Simulation summary

## Be$_{4}$(NO$_{3}$)$_{6}$O in solid form, molecular crystal structure, sp. gr. P3, primitive cell containing 3 f.u.
rev-vdW-DF2 results
remark: this method missed its lab check on differences between like compounds; probably too high, as the crystal has no thermal expansion or disorder
sublimation entropy at 298 K and 1 bar: 240 J/(mol K)

## sublimation Nb2(OiPr)8(OMe)2(s) → Nb2(OiPr)8(OMe)2(g), molecular crystal, P$\bar{1}$, Z = 1 per primitive cell, hypothetical packing taken from the Ta analogue
rev-vdW-DF2 results
remark: this method missed its lab check on differences between like compounds; probably too high, as the crystal has no thermal expansion or disorder; a very soft mode may overstate the entropy and pressure
sublimation entropy at 298 K and 1 bar: 269 J/(mol K)

## sublimation Al2(C17H32N3)2(OMe)2(Me)2(s) → Al2(C17H32N3)2(OMe)2(Me)2(g) (C17H32N3 has SMILES CCN(CC)C(=NC1CCCCC1)[N-]C1CCCCC1), molecular solid, space group: C2/c, formula units per primitive cell: 2
rev-vdW-DF2 results
remark: this method missed its lab check on differences between like compounds; probably too high, as the crystal has no thermal expansion or disorder
sublimation entropy at 298 K and 1 bar: 316 J/(mol K)

## solid C3H6AsN (SMILES C[As](C)C#N), molecular solid, space group: P$\bar{1}$, formula units per primitive cell: 2
rev-vdW-DF2 results
remark: this method missed its lab check on differences between like compounds; probably too high, as the crystal has no thermal expansion or disorder; the crystal's vibrations may need more k-points
sublimation entropy at 298 K and 1 bar: 184 J/(mol K)

## the sublimation In2(C5H9O2)2(C4H9)4(s) → In2(C5H9O2)2(C4H9)4(g) (C5H9O2 has SMILES [O-]CC1CCCO1, C4H9 has SMILES [CH2-]C(C)C), molecular crystal, space group P-1, 1 formula unit per primitive cell, hypothetical packing copied from the Al analogue
rev-vdW-DF2 results
remark: this method missed its lab check on differences between like compounds; probably too high, as the crystal has no thermal expansion or disorder
sublimation entropy at 298 K and 1 bar: 296 J/(mol K)

## sublimation Ti2(dmae)4(C2H4O2)2(s) → Ti2(dmae)4(C2H4O2)2(g) (C2H4O2 has SMILES [O-]CC[O-]), molecular crystal in the P$\bar{1}$ structure, primitive cell of 1 formula unit
rev-vdW-DF2 results
remark: this method missed its lab check on differences between like compounds; probably too high, as the crystal has no thermal expansion or disorder
sublimation entropy at 298 K and 1 bar: 261 J/(mol K)

## solid Co(hfac)2(H2O)2, molecular crystal, space group C2/c, 2 formula units per primitive cell
rev-vdW-DF2 results
remark: this method missed its lab check on differences between like compounds; probably too high, as the crystal has no thermal expansion or disorder; the crystal has an imaginary mode; a very soft mode may overstate the entropy and pressure
sublimation entropy at 298 K and 1 bar: 306 J/(mol K)

## the sublimation 1/2 Hf2(C6H15NSi)2(NMe2)4(s) → HfC10H27N3Si(g) (C6H15NSi has SMILES CC(C)(C)[Si](C)(C)[N-2]), molecular crystal, space group P21/c, 2 formula units per primitive cell
rev-vdW-DF2 results
remark: this method missed its lab check on differences between like compounds; probably too high, as the crystal has no thermal expansion or disorder
sublimation entropy at 298 K and 1 bar: 253 J/(mol K)

## solid Bi(C15H39N4Si3) (C15H39N4Si3 has SMILES C[Si](C)(C)[N-]CCN(CC[N-][Si](C)(C)C)CC[N-][Si](C)(C)C), molecular solid, space group: R$\bar{3}$, formula units per primitive cell: 2
rev-vdW-DF2 results
remark: this method missed its lab check on differences between like compounds; probably too high, as the crystal has no thermal expansion or disorder
sublimation entropy at 298 K and 1 bar: 268 J/(mol K)

## sublimation In2(C8H18As)2(Et)4(s) → In2(C8H18As)2(Et)4(g) (C8H18As has SMILES CC(C)(C)[As-]C(C)(C)C), molecular solid, space group: P2/c, formula units per primitive cell: 2
rev-vdW-DF2 results
remark: this method missed its lab check on differences between like compounds; probably too high, as the crystal has no thermal expansion or disorder
sublimation entropy at 298 K and 1 bar: 262 J/(mol K)